DFT results

Within DD-PBE0 on HSE06 geometries, a Si–vacancy defect pair (SiGa–VGa) in GaN (charge -1, spin 1/2, about C1 symmetry, nucleus: Ga with 4 N at 1.94 to 1.96 Å, 4.74 Å from the atom with the most spin) (remark: the isotropic part lacks core polarization) is found to have a ⁶⁹Ga isotropic hyperfine coupling of 7.98 MHz and a ⁶⁹Ga anisotropic hyperfine parameter b (A∥ = a + 2b) of 2.01 MHz.
A N–N defect pair (NO–NO) in β-Ga$_2$O$_3$ in C2/m, #12 (charge +1, spin 1/2, on the O site with 3 Ga at a mean 1.87 Å and the O site with 3 Ga at a mean 1.87 Å, about C2h symmetry, nucleus: Ga with 6 O at 1.91 to 2.12 Å, 4.35 Å from the atom with the most spin, mean of 4 alike) was studied in HSE (remark: this charge is never the stable one; the isotropic part lacks core polarization), where its ⁶⁹Ga isotropic hyperfine coupling equals -3.13 MHz and its ⁶⁹Ga anisotropic hyperfine parameter b (A∥ = a + 2b) equals 0.17 MHz.